Computed values

With DFT-PBEsol, we obtain for CrAsSiO [Pmmn, no. 59] (parallel spins) a net spin moment of 0.94 μB per atom. With DFT (r2SCAN), we obtain for AuGdMg2 [I4/mmm, no. 139] a net spin moment of 0.00 μB per atom. Calculations on GaScYN3 [Imm2, no. 44] (5 GPa) with DFT (r2SCAN) yield a mean atomic volume of 11.7 A^3/atom. Calculations on CoIrZr2 [R-3m, no. 166] with BEEF-vdW yield a DOS near EF (about ±0.4 eV) of 0.716 states/eV per atom and a largest local magnetic moment (spin contribution) of 1.211 Bohr magnetons. Calculations on GaZr4Si [I422, no. 97] (6 GPa) with DFT (r2SCAN) yield a mean atomic volume of 19.0 A^3/atom. Calculations on WNiSe4 [P2/c, no. 13] (-0.75% [100] uniaxial strain) with SevenNet-l3i5 (machine-learned potential) yield a strain energy of 0.197 meV atom⁻¹ and a uniaxial stress σ (positive in tension) of -0.426 GPa. Calculations on Sc6BC [P2/m, no. 10] (under biaxial strain of +0.8% in the (001) plane) with DFT (r2SCAN) yield a DOS near EF (about ±0.2 eV) of 1.063 states/eV per atom, a strain energy of 1.278 meV atom⁻¹ and a direction-averaged in-plane stress σip (positive for tension) of 1.301 GPa. With HSE06+D3, we obtain for C34H16 [P21/c] (-2.25% biaxial strain in the (001) plane, other dimensions held) a calculated band gap of 1.95 eV.